Simulation summary

- InGeBiS (P3m1): r²SCAN+D3(BJ) (remark: without LO-TO splitting) highest-frequency Γ mode without LO–TO splitting 258 cm-1